First-principles data

## gaseous PFCl2, name: dichlorofluorophosphine
G0W0@ωB97X-D3(BJ)//ωB97X-D3(BJ) results
remark: not checked against measurements
binding energy of occupied level 9, counted from the highest, with levels of like energy grouped: 21.0 eV
binding energy of occupied level 10, counted from the highest, with levels of like energy grouped: 25.7 eV
binding energy of occupied level 11, counted from the highest, with levels of like energy grouped: 27.1 eV
binding energy of occupied level 12, counted from the highest, with levels of like energy grouped: 38.5 eV